First-principles data

Compound, Space group, Case, Method, Remark, Result
OH-terminated α-cristobalite SiO₂(101) (4.9 single silanols/nm²), -, "etch step (*O)SiF3 + HF(g) + NH3(g) → *OH + NH3(g) + SiF4(g) (HF breaking the last Si-O back bond, with NH3 as the proton's relay; once the site has reacted with 2 HF), 1.63 nm² cell", HSE06-D3(BJ)//r2SCAN+rVV10, not checked against measurements, "ΔE_r from isolated reactants to desorbed products -0.07 eV; reaction energy from the separated reactants to the adsorbed products, before desorption -0.92 eV; E_des,total (both gaseous products) 0.85 eV"
Ru₂Al₃, No. 139, "Pt diffusion via vacancies, starting from Pt on Al's site and a vacancy of Al, whose lowest pair has Pt moved to Ru's site", r2SCAN, -, Bader charge of Pt in the lowest-energy configuration -2.27 e; μ(Pt) in the lowest-energy state 0.01 μB; relaxation volume in the lowest-energy state -6.2 Å3; minimum Pt-Al distance in the ground state 2.57 Å; minimum Pt-Ru distance in the ground state 2.77 Å
"O-terminated TiN(111) (1 ML of O on the sites of the next N layer, with H on one third of the O atoms)", -, "Si atom (in Cl5Si2; bonded to 2 Cl and Si, and to O of the surface) of the adsorbed product of the step O-H* + Si2Cl6 → O-Si(SiCl3)Cl2* + HCl (SiCl3 = trichlorosilyl), coverage 1.08 per nm²", RPBE ΔSCF on r2SCAN+rVV10 geometries, "its lab check passed, but had no case like this; an idealized termination; the product may have lower forms", "E_B(Si 2p3/2) (E_F = 0, calibrated to one experimental line) 102.79 eV"
an extra Bi atom in amorphous Ni55W45, -, "relaxed from the largest voids, mean over sites", r2SCAN, a learned potential made the glass, "Bi Bader charge at the local minimum 0.00 e; QTAIM atomic volume of Bi at the equilibrium position 18.6 Å3; Bi magmom, relaxed site 0 μB; separation of the bismuth atom from its closest neighbor in the relaxed state 2.53 Å"
gas-phase proton-transfer reaction WBr₅ + H₂O₂ → W(OOH)Br₄ + HBr, -, -, PBE0-D3(BJ)//ωB97X-D3(BJ), the same calculation in ωB97M-V missed its lab check on activation energies; strong spin-orbit coupling is left out, doublet TS enthalpy relative to isolated reactants (T = 298 K) 12.2 kJ mol⁻¹
polar Pca2₁ phase of HfO₂ with 6.25 cat.% Al and 6.25 cat.% Nb, -, "(001) film at -2% biaxial strain, one quasi-random Hf28Al2Nb2O64 cell, uniform polarization reversal with the polar and spacer layers swapping roles", HSE06 on r2SCAN+rVV10 geometries, -, calculated band gap (at the transition state) 4.67 eV
a single H adatom on Fe(100), -, -, RPBE, not checked against measurements, E_b of the adatom relative to the free atom (negative = bound) -2.533 eV
gallium(III) arsenide, -, "point defect Taᵢ, charge +1, spin 1, about C3v symmetry, nucleus: Ga with 4 As at 2.44 to 2.48 Å, 4.75 Å from the atom with the most spin, mean of 3 alike", DD-PBE0 on HSE06 geometries, -, N↑ − N↓ in the atom's Voronoi cell 0.007 electrons